Computed values

Calculations on Sr₆CaH₁₂ [R-3] with r2SCAN+rVV10 yield a work of adhesion W_ad on MgO(001) (r2SCAN+rVV10) of 0.46 J/m², an interfacial energy with MgO(001) (r2SCAN+rVV10) of 1.22 J/m² and a ratio of work of adhesion to work of cohesion for the interface with MgO(001) (DFT, r2SCAN+rVV10) of 0.56.
With r2SCAN+rVV10, we obtain for Fm-3m K2PdCl6(100) on Fm-3m LaP(100) an ideal work of separation (W_sep) of 0.433 J/m², a shortest film–substrate distance of 2.42 angstrom and an interfacial dipole of 0.809 eV.
Calculations on Ni(111) on Al2SiO5(101) (andalusite structure) with r2SCAN+rVV10 (remark: this method failed a lab check: a work of adhesion's change between two substrates) yield a separation work of 0.920 J/m², a W_ad (capped at 2γ_metal) of 0.921 J/m² and an angle of contact of 129 degrees.
Calculations on P4/nmm AgLaOS(001) on Pm-3m BaSnO3(100) with r2SCAN+rVV10 yield an ideal work of separation (W_sep) of 1.48 J/m², a shortest film–substrate distance of 2.53 angstrom and an interfacial dipole of -1.19 eV.
Calculations on lanthanum rhodate (001) grown on InGaP₂(100) [zincblende (110)] with r2SCAN+rVV10 with HSE06 band edges yield a VBO (LaRhO₃ relative to InGaP₂) of -0.491 eV and a CBO (LaRhO₃ relative to InGaP₂) of -0.125 eV.
Calculations on MoSeS on PtSe2 with r2SCAN+rVV10 with HSE06 band edges (remark: this method failed a lab check: barrier for holes) yield a VBO (PtSe₂ relative to MoSeS) of 0.423 eV.
With r2SCAN+rVV10, we obtain for P63/mmc C(0001) on Fm-3m TaN(100), fit 2 an ideal work of separation (W_sep) of 0.628 J/m², a shortest film–substrate distance of 2.96 angstrom and a Φ(C) − Φ(TaN) of 1.11 eV.
With r2SCAN+rVV10, we obtain for Mo(110) on LiCl(110) (rock salt structure) a metal–substrate distance of 2.39 angstrom.
With r2SCAN+rVV10, we obtain for Rh(001) on TiO2(001) (anatase structure) a metal–substrate distance of 1.71 angstrom.
With r2SCAN+rVV10, we obtain for niobium diarsenide (20-1) with a magnesium(10-10) overlayer, lattice match 2 an ideal work of separation (W_sep) of 1.91 J/m², a shortest film–substrate distance of 2.52 angstrom and a Φ(Mg) − Φ(NbAs₂) of -1.45 eV.
Calculations on the (110) surface of Ni7Ir [Fm-3m] with DFT (r2SCAN) yield an E_surf of 2.50 J/m².
Calculations on a cadmium(0001) contact to ML bismuth oxyiodide with r2SCAN+rVV10 with HSE06 band edges (remark: this method failed a lab check: a barrier's change between two contacts, against spectra) yield a φ_Bn of -0.465 eV and a φ_Bp of 2.52 eV.
Calculations on Sr₂In₂O₅(100) with a silver(110) overlayer, lattice match 2 with r2SCAN+rVV10 yield a shortest film–substrate distance of 2.09 angstrom.
Calculations on CuPd(110)/scandium oxide (110) with r2SCAN+rVV10 with HSE06 band edges yield a φ_Bn of 2.59 eV.
Calculations on the 2D heterostructure indium oxybromide/palladium diselenide with HSE06 with r2SCAN's spin-orbit shift yield a calculated band gap E_g of PdSe₂ of 2.25 eV and a calculated band gap E_g of InOBr of 3.65 eV.
Calculations on tungsten ditelluride (001) on an iron diphosphide (010) substrate, lattice match 2 with r2SCAN+rVV10 with HSE06 band edges (remark: this method failed a lab check: a barrier's change between two metals on one substrate) yield a φ_Bn of 0.377 eV and a φ_Bp of 1.24 eV.
Calculations on the lead zirconate/Ba₀.₅Pb₀.₅Zr₀.₇₅Hf₀.₂₅O₃ heterojunction grown on PbSnO₃(001) with a dielectric-dependent hybrid + spin-orbit coupling yield a VBO (PbZrO₃ relative to Ba₀.₅Pb₀.₅Zr₀.₇₅Hf₀.₂₅O₃) of 0.363 eV, a calculated band gap E_g of PbZrO₃ of 3.48 eV and a calculated band gap E_g of Ba₀.₅Pb₀.₅Zr₀.₇₅Hf₀.₂₅O₃ of 4.19 eV.
Calculations on the 2D heterostructure tungsten sulfoselenide/tungsten disulfide with r2SCAN+rVV10 with HSE06 band edges (remark: this method failed a lab check: barrier for holes) yield a VBO (WS₂ relative to WSeS) of 0.0522 eV.
Calculations on cubic copper(I) iodide (110) grown on molybdenum diselenide (0001), lattice match 2 with r2SCAN+rVV10 with HSE06 band edges yield a VBO (CuI relative to MoSe₂) of -0.198 eV and a CBO (CuI relative to MoSe₂) of 0.956 eV.
Calculations on I4/mmm Pt2Si(101) on P-3m1 Zr5Te6(10-10) with r2SCAN+rVV10 yield an ideal work of separation (W_sep) of 1.93 J/m², a shortest film–substrate distance of 2.82 angstrom and a Φ(Pt₂Si) − Φ(Zr₅Te₆) of 0.722 eV.
Calculations on Fddd Sc2Te3(001) on F-43m InP(110) with r2SCAN+rVV10 yield an ideal work of separation (W_sep) of 1.00 J/m², a shortest film–substrate distance of 2.78 angstrom and an interfacial dipole of -0.0160 eV.
Calculations on rhenium(0001)/titanium nitride (110) with r2SCAN+rVV10 yield a separation work of 4.03 J/m², a W_ad (capped at 2γ_metal) of 4.03 J/m², an angle of contact of 75.2 degrees and a metal–substrate distance of 2.03 angstrom.
With r2SCAN with hybrid band edges, we obtain for amorphous Al0.8Si0.2O0.64N0.64 on GaN (remark: a learned potential made the glass; this method failed a lab check: barrier for electrons) a conduction band offset (Al₀.₈Si₀.₂O₀.₆₄N₀.₆₄ relative to GaN) of 2.13 eV.
Calculations on P213 PdGa(110) on Pm-3m PbTiO3(110) with r2SCAN+rVV10 (remark: this method failed a lab check: work of separation) yield an ideal work of separation (W_sep) of 1.08 J/m².
With r2SCAN+rVV10 with HSE06 band edges, we obtain for tetragonal hafnium oxide (001) grown on cadmium cyanamide (01-12), lattice match 2 a VBO (HfO₂ relative to CdCN₂) of -2.20 eV and a CBO (HfO₂ relative to CdCN₂) of 0.511 eV.
With r2SCAN+rVV10, we obtain for copper(111) with a TbZn(111) overlayer an ideal work of separation (W_sep) of 2.90 J/m², a shortest film–substrate distance of 2.45 angstrom and a Φ(TbZn) − Φ(Cu) of -1.12 eV.
Calculations on zinc-blende Ge₀.₅Si₀.₅ with evGW0 from r2SCAN yield a lowest direct quasiparticle bandgap at the evGW₀ level of 2.68 eV.
Calculations on diiridium phosphide (110) on a tetragonal lead titanate (100) substrate with r2SCAN+rVV10 with HSE06 band edges (remark: this method failed a lab check: a barrier's change between two metals on one substrate) yield a φ_Bn of 1.28 eV and a φ_Bp of 1.57 eV.
With r2SCAN+rVV10 with HSE06 band edges, we obtain for silver(100) on a barium orthostannate (001) substrate (remark: this method failed a lab check: a barrier's change between two metals on one substrate) a φ_Bn of 1.78 eV and a φ_Bp of 2.64 eV.
With r2SCAN+rVV10, we obtain for copper zinc silicon sulfide (010) with a Sr₃P₄(010) overlayer an ideal work of separation (W_sep) of 0.683 J/m², a shortest film–substrate distance of 2.20 angstrom and an interfacial dipole of -0.809 eV.
Calculations on triiron silicide (111) on a silica(001) [I-42d] substrate with r2SCAN+rVV10 with HSE06 band edges (remark: this method failed a lab check: a barrier's change between two metals on one substrate) yield a φ_Bn of 3.12 eV and a φ_Bp of 4.71 eV.
With r2SCAN with HSE06 band edges, we obtain for a film of AuTa on silica (remark: a learned potential made the glass; doubtful) a φ_Bp of 4.93 eV.